Crystal; Space group; System; Theory; Remark; Result
hydroxylated m-HfO₂(1̄11) with terminal and bridging OH coverages of 2.3 and 2.3 nm⁻²; -; "surface O atom (bonded to 2 Hf, and to Ta of the adsorbate; 0.6 Å below the adsorbate-free surface's top heavy atom) beside the adsorbed product of the step O-Ta(NMe2)4* + H2O → O-Ta(NMe2)3(OH)* + HNMe2 (earlier: Ta(NMe2)5 binds at O-H and loses NMe2 as HNMe2), θ = 0.76 nm⁻²"; PBEsol ΔSCF on r2SCAN+rVV10 geometries; "its lab check passed, but had no case like this; the product may have lower forms"; "O 1s binding energy (referenced to the vacuum level of the adsorbate-free surface, calibrated to one measured line) 535.27 eV; EB(O 1s) − EB(substrate O 1s) -0.08 eV"
amorphous In-Zn-O with In:Zn = 1:5; -; "13 O atoms (those within 4 Å of the defect) at an O vacancy (charge 0; the missing O was bonded to 1 In and 3 Zn; nearest metals Zn at 1.7 Å, Zn at 1.9 Å, Zn at 2.0 Å, In at 2.6 Å and Zn at 3.1 Å)"; r2SCAN meta-GGA; "not checked against measurements; a learned potential made the glass; it may ionize in a larger cell"; site-averaged initial-state O 1s CLBE shift relative to the same sites without the defect -0.04 eV
non-polar orthorhombic (Pbcn) Hf0.75Zr0.25O2 with Ca on 3.12% of the cation sites and compensating vacancies on 1.56% of the O sites; -; stress-free, one quasi-random Hf23Zr8CaO63 cell; r2SCAN meta-GGA; not checked against measurements; energy above the polar orthorhombic phase (Pca2_1) 54.9 meV per formula unit
metathesis reaction SnH(CH₃)₃ + SiH₄ → SnH₂(CH₃)₂ + SiH₃CH₃ in the gas phase; -; -; ωB97M-V//ωB97X-D3(BJ); -; "ratio of the Eckart tunneling-corrected to the uncorrected rate constant for the highest TS at 100 °C 1.1; ratio of the Eckart tunneling-corrected to the uncorrected rate constant for the highest TS at 200 °C 1.1; ratio of the Eckart tunneling-corrected to the uncorrected rate constant for the highest TS at 300 °C 1.1; ratio of the Eckart tunneling-corrected to the uncorrected rate constant for the highest TS at 400 °C 1"
a shorted capacitor of polar (Pca21) Hf0.5Zr0.5O2 (001) between W(110) electrodes; -; 8 cation planes thick, ordered alloy, bcc W strained to fit the film, abrupt single-domain model, polarization counted from cubic fluorite, with Nb in place of the metal of the electrode's first plane at its top interface, polarized away from the top interface; TASK on r2SCAN+rVV10 geometries; not checked against measurements; n-type barrier-height shift at the top interface compared with the unmodified one -0.44 eV
monoclinic ZrO2; P21/c; Sn on Zr's site, charge -1, spin 1/2, about C1 symmetry, nucleus: O with 3 Zr at 2.12 to 2.21 Å, 2.53 Å from the atom with the most spin; HSE06 hybrid DFT; this charge is never the stable one; "principal component of A(¹⁷O) with the smallest absolute value -26.4 MHz; ¹⁷O A-tensor eigenvalue of intermediate magnitude -26.5 MHz; ¹⁷O principal hyperfine coupling constant (largest in magnitude) -42.5 MHz; core correction A1c to the ¹⁷O Fermi-contact hyperfine coupling 3.78 MHz"
α-cristobalite SiO2(101) with 2.4 OSiMe3 and 2.4 OH per nm²; -; "band of the rock of CH3 bonded to Si (mixed with the Si-C stretch of CH3 bonded to Si; the 3rd highest in wavenumber of 3 such; one mode per cell) at the reacting site before the step O-H* + HfCl4 → O-HfCl3* + HCl, 1.6 nm² cell"; DFT (PBEsol); "not checked against measurements; one of several forms of this termination; rough, from few k-points"; in-plane IR intensity per cell (x + y) 24 km/mol
4H-SiC; P63mc; S on C's site next to interstitial C, 4H polytype, charge +1, spin 1/2, on the hexagonal site of C, about C1 symmetry, nucleus: Si with 3 C at 1.80 to 1.85 Å and 1 S at 2.19 Å, 2.31 Å from the atom with the most spin; r2SCAN on HSE06 geometries; -; net unpaired spin inside the atomic Voronoi polyhedron 0.041 electrons
alpha-Al₂O₃; -; Ni(Al) defect, M_tot = 0 μ_B at q = +1, M_tot = 1 μ_B at q = 0; HISS; this method missed its lab check; "charge-state transition level (0/+1) referenced to the VBM 1.69 eV; charge-state transition level (0/+1) under the CBM 7.76 eV"
amorphous Ga-Zn oxide (Ga:Zn = 2:1); -; Ga atom (bonded to 4 O at 1.82 to 1.91 Å) (the lower in coupling of 2 such), defect-free, quenched sample 8; HSE06 on r2SCAN geometries; "such values missed their lab check; a learned potential made the glass"; ⁷¹Ga QCC (C_Q) 15.9 MHz
AlN(0001), with three F for every four top Al atoms; -; Si atom (bonded to 3 C and Cl) of intact adsorbed SiMe3Cl, coverage 1.00 per nm²; r2SCAN on r2SCAN+rVV10 geometries; "the slab has an unscreened polarization field; at best metastable, as a reacted form is lower; a bond of the surface opens"; "Bader charge on Si in the ground state 2.79 e; Bader charge on core-ionised Si, counting the hole's positive charge 1.80 e; Bader electrons gained by the adsorbate upon core-hole creation (overestimates the charge transfer) 0.16"
Si(111), with one OH on each top Si atom; -; band of the symmetric Mo-O stretch of O bonded to Mo (one mode per cell) at the reacting site after the step O-H* + MoO2Cl2 → O-MoO2Cl* + HCl, 1.2 nm² cell; r2SCAN+rVV10; "not checked against measurements; an idealized termination; the product may have lower forms"; IR intensity per cell with the field normal to the surface 0.0 km/mol
O/Ru(0001) at θ = 1/4 ML, hcp hollow sites, (2×2); -; band of the antisymmetric W-F stretch of F bonded to W (one mode per cell) at the reacting site after the step WF6 → WF5* + F*, supercell cross-section 1.0 nm²; rev-vdW-DF2; "such values missed their lab check in r2SCAN+rVV10; the product may have lower forms"; ω_harm 681 cm⁻¹
clean Mo(110); -; "band of the in-plane vibration of H bonded to three Mo (the lower in wavenumber of 2 such; one mode per cell) at the reacting site after the step C5H5* → C5H4* + H* (earlier: Cp is adsorbed alone), supercell cross-section 1.1 nm²"; r2SCAN+rVV10; "such values missed their lab check in r2SCAN+rVV10; the product may have lower forms"; "ω_harm 795 cm⁻¹; harmonic freq. (deuterated, H → D) 562 cm⁻¹"
amorphous Ga-Zn oxide (Ga:Zn = 1:1); -; "Ga atom (bonded to 4 O; 3.64 Å from the defect) at interstitial H (charge -1; as H on metal; nearest metals Zn at 1.6 Å, Zn at 1.7 Å, Ga at 2.8 Å, Ga at 3.3 Å and Zn at 3.4 Å)"; r2SCAN meta-GGA; "such values missed their lab check; a learned potential made the glass; usually not the lowest form at this charge; includes a lasting rearrangement of the glass; the sign means little, as η is near 1"; "⁷¹Ga QCC (C_Q) -12.7 MHz; ηQ 0.99"
Nb2N; P-31m; Cl migration by the interstitial mechanism, at rest Cl takes a site of N and pushes that atom out; r2SCAN meta-GGA; "not checked against measurements; the lowest interstitial has a host atom off its site, which may take a high barrier to reach; in the undisturbed crystal it would dissolve less, bind to vacancies more strongly and perhaps move faster; the small cell strains the saddle, raising its energy; reaching this path from the most stable site may cost more"; "migration barrier for 3D diffusion without ZPE correction 2.69 eV; activation barrier for 3D migration including zero-point vibrational energy 2.68 eV"
ordered In₀.₂₅Al₀.₇₅As; P4̄3m; Ta(In) defect, chemically ordered alloy; DD-RSH-CAM; -; "closest tantalum–arsenic distance, charge state +2 2.48 angstrom; off-center displacement of Ta (charge state +2) 0.03 angstrom; closest tantalum–arsenic distance, charge state +1 2.51 angstrom; off-center displacement of Ta (charge state +1) 0.02 angstrom; closest tantalum–arsenic distance, charge state 0 2.54 angstrom; off-center displacement of Ta (charge state 0) 0.01 angstrom"
cleavage of the Al–O bond by aqueous HF₂⁻ in the Al(OH)F(H₂O)-OAl(OH)₂(H₂O) cluster model of Al₂O₃; -; with 3 extra explicit water molecules and 1 M etchant, route where the new group first attaches to the metal; ωB97M-V/SMD//B3LYP-D4; "this method missed its lab check; includes the metal's uptake of water; the metal may hold too few waters; forms with a further bridge, which can be much lower, were left out"; G(product complex) − G(separated reactants) at 25 °C -80.4 kJ/mol
gas-phase formation of Sc(CH₃O)₃ and HBr from Sc(CH₃O)₂Br and CH₃OH by protonolysis; -; -; r2SCAN-D4//ωB97X-D3(BJ); the same calculation in ωB97M-V missed its lab check on transition metals' reaction enthalpies; enthalpy of reaction at 298 K 48.9 kJ/mol
a single Sb adatom at an A step (with a square microfacet) of Re(0001); -; -; transition-state theory on PBEsol with r2SCAN+rVV10's prefactor; the same calculation in r2SCAN+rVV10 missed its lab check on barriers; "terrace diffusion hop rate per path at 25 °C 2.6e+10 s⁻¹; terrace diffusion hop rate per path at 100 °C 5.7e+10 s⁻¹"
Mg at the Ir Σ3 (111)[11̄0] symmetric tilt GB (fcc); -; solute concentration at the boundary of 1 atom/0.77 nm²; r2SCAN meta-GGA; not checked against measurements; energy change on moving the solute from a substitutional site in bulk Ir to its most stable site on either fracture surface -0.71 eV
wurtzite BeO; P6₃mc; Gd(Be) defect; HSE06 hybrid DFT; "the carriers may be the host's own; this method missed its lab check on levels"; "ZPL energy for hole capture by the 0 charge state 7.59 eV; E_rel (h⁺ capture at q = 0) 1.08 eV; ⟨ħω⟩ (h⁺ capture, initial q = 0) 104 meV; lower bound on the HR factor for hole capture at charge 0 10.3; crossing-point barrier for nonradiative multiphonon hole capture by the center in charge state 0 9.88 eV; luminescence band maximum for radiative capture of a hole by the defect with charge 0 6.52 eV"
conversion of adsorbed Hf(NH)Br and adsorbed hydrogen into adsorbed Hf(NH) and adsorbed HBr on Hf/N-terminated HfN(100); -; -; harmonic transition-state theory on r2SCAN+rVV10//rev-vdW-DF2; "the same calculation in rev-vdW-DF2 missed its lab check on barriers; freeing the products takes more than this barrier; probably too high; only an estimate, as no saddle converged; a reactant or product has no intact minimum"; "log₁₀(k1/s⁻¹), forward step, per site with θ = 1 for each adsorbed reactant, T = 200 °C -28.7; log₁₀(k1/s⁻¹), forward step, per site with θ = 1 for each adsorbed reactant, T = 300 °C -21.1; log₁₀(k1/s⁻¹), forward step, per site with θ = 1 for each adsorbed reactant, T = 400 °C -15.7"
amorphous Si3N4 with 4.3 F and 4.3 NH per nm²; -; Hf atom (bonded to 4 Cl, and to N of the surface) of intact adsorbed HfCl4, coverage 0.86 per nm²; HSE06 ΔSCF on r2SCAN+rVV10 geometries; "its lab check passed, but had no case like this; one small patch, and a learned potential made the glass; the surface is metastable, as it has a lower form; its calibration, in a metal, may not carry over; less sure for a transition metal in a compound"; Hf 4f7/2 binding energy (referenced to the vacuum level of the adsorbate-free surface, calibrated to one measured line) 22.31 eV
O vacancy near the interface of SiO₂ on the ±c polar faces of 4H-SiC; -; 0.7 Å into the amorphous SiO₂ from interface 2, the C face (0001̄) of 4H-SiC against SiO₂; TASK; "one site in one model; shallow levels aren't counted"; equilibrium defect charge for any Fermi-level position in the band gap of 4H-SiC 0.00 e
C-type Y₂O₃; -; Zr(Y)–Hᵢ pair, charge -1, spin 1/2, on the Y site with 6 O at a mean 2.28 Å, about C1 symmetry, nucleus: O with 1 Zr at 2.18 Å and 3 Y at 2.25 to 2.30 Å, 2.18 Å from the atom with the most spin; DD-PBE0 on HSE06 geometries; -; "isotropic ¹⁷O hyperfine constant A_iso -8.55 MHz; A_dip(¹⁷O) (A∥ = A_iso + 2A_dip) -3.97 MHz; CQ(¹⁷O) -1.18 MHz; net unpaired spin inside the atomic Voronoi polyhedron 0.062 electrons"
amorphous phase of In-Ga-Zn-O with 1:3:6 cation stoichiometry; -; "Zn atom (bonded to 4 O; 3.84 Å from the defect) at an O vacancy holding two H (charge +2; as one H on metal and a hydroxyl; the missing O was bonded to 3 In and 1 Zn; nearest metals In at 2.2 Å, In at 2.4 Å, Zn at 2.5 Å, In at 3.1 Å and In at 3.2 Å)"; HSE06 on r2SCAN geometries; "such values missed their lab check; a learned potential made the glass"; ⁶⁷Zn quadrupolar coupling constant C_Q 21.0 MHz
EtSH adsorbed on GaN(10-10), with one F on each top Ga and one H on each top N; -; not dissociated, surface concentration 1.01E14 cm-2; r2SCAN+rVV10; -; "net Bader charge of the adsorbate 0.08 e; adsorption-induced vacuum level shift -0.62 eV"
amorphous phase of In-Ga-Zn-O with 1:1:2 cation stoichiometry; -; "O atom (bonded to 2 Ga and 1 Zn; 3.35 Å from the defect) at an O vacancy (charge +2; the missing O was bonded to 2 Ga and 1 Zn; nearest metals Zn at 2.6 Å, Ga at 2.9 Å, Ga at 3.0 Å, Zn at 3.1 Å and Zn at 3.2 Å)"; r2SCAN meta-GGA; "not checked against measurements; a learned potential made the glass; includes a lasting rearrangement of the glass; without the cell's charged background, about 0.2 eV higher per unit of positive charge; with the core hole its sign may differ"; "initial-state contribution to the O 1s binding energy shift from the average over O atoms in the defect-free film 0.47 eV; O 1s binding energy shift without final-state effects, relative to the same atom in the absence of the defect 0.64 eV"
cubic ZnS:I (F-43m) with I_S on 3.12% of S sites, 8.0×10²⁰ cm⁻³; -; periodic neutral impurities, r2SCAN lattice of the undoped host, spin-orbit coupling neglected; TASK on r2SCAN geometries; not checked against measurements; no. of mobile electrons per dopant atom 1
β-Ga₂O₃, clean (010) surface; -; ordered monolayer of the alcohol C18H38O (R-OH → RO* + H*, R = octadecyl, H* on a surface anion), 1-molecule cell, 1.46 molecules/nm²; BEEF-vdW on rev-vdW-DF2 geometries; "this kind of calculation missed its lab check; such changes were mostly too negative; includes a rearrangement of the surface"; WF shift vs. uncoated substrate (flat-band vacuum-level step) -0.11 eV
Ge(100)-(2×1) with coadsorbed SH and H (one pair per dimer, all SH along one edge of the dimer row); -; "gain peak (mostly the rock of CH3 bonded to N; the 2nd highest in wavenumber of 3 such) in the infrared difference spectrum (after less before, reacting groups only, field normal to the surface, 20 cm-1 line width) of the step S-H* + Hf(NMe2)4 → S-Hf(NMe2)3* + HNMe2, supercell cross-section 1.3 nm²"; r2SCAN+rVV10; the product may have lower forms; ω_harm 1149 cm⁻¹